DFT results

PBE+D3(BJ) predicts that CsSrBr$_{3}$ [P1, No. 1] (at 4 GPa) has an effective mass of electrons of 0.35 m_0.
SCAN gives Ca2AsH [P-6m2] (at 6 GPa) an effective mass of electrons of 1.27 m_0.
vdW-DF2 predicts that SrPbSn$_{2}$O$_{6}$ [I$\bar{4}$2m, No. 121] has an effective mass of electrons of 0.42 m_0.
PBE+D3(BJ) predicts that CdCl2 [Ibam] has an effective mass of electrons of 0.43 m_0.
WC gives ordered Sn$_{0.5}$GeSi$_{1.5}$N$_{4}$ [C2, No. 5] (+2% biaxial strain in the (001) plane, other dimensions held) an effective mass of electrons of 0.28 m_0.
PBEsol predicts that Ba$_{2}$SnTi$_{3}$O$_{9}$ [P4/mmm, No. 123] has an effective mass of electrons of 0.60 m_0.
GLLB-SC predicts that ScYAl2O6 [P-3m1] has an effective mass of electrons of 0.47 m_0.
PBEsol gives ScInO3 [R3c] (+1.5% biaxial strain in the (10-10) plane) an effective mass of electrons of 0.39 m_0.
GFN1-xTB (tight binding) gives GeSi$_{2}$N$_{4}$ [Imma, No. 74] (-1.6% biaxial strain in the (001) plane) an effective mass of electrons of 0.34 m_0.
r2SCAN predicts that CaCl$_{2}$ [P4$_{2}$/mnm, No. 136] has an effective mass of electrons of 0.90 m_0.
RPBE predicts that LiAgF2 [R-3m] (-2% uniaxial strain along [1-100]) has an effective mass of electrons of 1.06 m_0.
PBE predicts that alpha-NaS (+1.6% biaxial strain in the (0001) plane) has an effective mass of electrons of 0.38 m_0.
PBE+D3(BJ) predicts that CdZn$_{5}$S$_{6}$ [P3m1, No. 156] (at 0.5 GPa) has an effective mass of electrons of 0.19 m_0.
When TiO2 (anatase, I41/amd) is measured, the electron mass is 1 m_e (single crystal). PBEsol predicts that rutile (TiO$_{2}$) (remark: doubtful) has an effective mass of electrons of 0.83 m_0.
r2SCAN predicts that Rb3Bi [Fm-3m] (at 2 GPa) has an effective mass of electrons of 0.13 m_0.
r2SCAN predicts that InGaAlP$_{3}$ [Cm, No. 8] (+0.75% biaxial strain in the (100) plane) (remark: doubtful) has an effective mass of electrons of 0.14 m_0.